formula & space group & case & functional & remark & result \\
\hline
crystalline CaO & Fm-3m & etch reaction CaO(s) + 2 HCl(g) + CO(g) → CaCl2(CO)(g) + H2O(g) & ωB97M-V//r2SCAN+rVV10 & only r2SCAN+rVV10 has a lab check's verdict & net reaction energy per atom removed 0.56 eV \\
titanium (Ti) & P6$_{3}$/mmc, hexagonal & suspended 1.02 nm diameter [10$\bar{1}$0]-oriented nanowire, periodic cell containing 24 atoms & PBEsol on rescaled r2SCAN geometries & - & largest atomic moment, m$_{max}$ 0.67 Bohr magnetons; minimum local magnetic moment (negative if antiparallel to the largest) -0.67 Bohr magnetons; summed site magnetic moments Σm_i per 24-atom cell 0.00 Bohr magnetons \\